Calculated properties

Task: estimate the HSE06 ΔSCF on r2SCAN+rVV10 geometries result for a surface F atom (bonded to Hf, and to In of the adsorbate; 0.1 Å above the adsorbate-free surface's top heavy atom; one of 2 alike) beside reacted InMe3 (split into C2H6In (on F) and CH3 (on Hf)) on fluorinated monoclinic HfO2(-111), with 18.3 F per nm² (coverage 0.76 per nm²) (remark: its lab check passed, but had no case like this; the surface is metastable, as it has a lower form; other products may be lower).
Answer: F 1s core ionization energy (relative to the vacuum level of the surface with no adsorbate, calibrated using one experimental peak) 692.06 eV

Q: What does r2SCAN ΔSCF on r2SCAN+rVV10 geometries give for an F atom (bonded to Ge; accepting an H bond from O; one of 4 alike) of intact adsorbed GeF4 on hydroxyl-terminated α-Al2O3(0001) at a bridging OH coverage of 15.3 nm⁻² (coverage 0.73 per nm²) (remark: its lab check passed, but had no case like this)?
A: The F 1s core ionization energy (relative to the vacuum level of the surface with no adsorbate, calibrated using one experimental peak) is 690.01 eV.

Task: estimate the r2SCAN ΔSCF on r2SCAN+rVV10 geometries result for an F atom (bonded to 3 Ru of the surface; one of 3 alike) of reacted SF6 (split into F3S (on Ru) and 3 × F (on Ru)) on bare Ru(0001) (coverage 0.99 per nm²) (remark: its lab check passed, but had no case like this; other products may be lower).
Answer: Fermi-referenced F 1s XPS binding energy calibrated to a single measured peak 683.14 eV

Q: What does r2SCAN ΔSCF on r2SCAN+rVV10 geometries give for an F atom (bonded to B; one of 3 alike) of intact adsorbed BF3 on dried a-SiO2 with strained, exposed Si atoms and 1.4 free OH groups per nm² (coverage 0.69 per nm²) (remark: its lab check passed, but had no case like this; one small patch, and a learned potential made the glass; the surface is metastable, as it has a lower form; at best metastable, as a reacted form is lower)?
A: The F 1s core ionization energy (relative to the vacuum level of the surface with no adsorbate, calibrated using one experimental peak) is 691.30 eV.

Task: estimate the PBEsol ΔSCF on r2SCAN+rVV10 geometries result for an F atom (in F4S, which has no bond to the surface; bonded to S; F-S 1.68 Å; one of 2 alike) of reacted SF6 (split into F4S (with no bond to the surface) and 2 × F (on Si)) on hydrogen-passivated Si(100)-2×1 surface with a single H on every dimer atom (coverage 0.85 per nm²) (remark: its lab check passed, but had no case like this; other products may be lower; less sure, as electrons probably drifted into a level that the hole pulls down).
Answer: F 1s core ionization energy (relative to the vacuum level of the surface with no adsorbate, calibrated using one experimental peak) 690.48 eV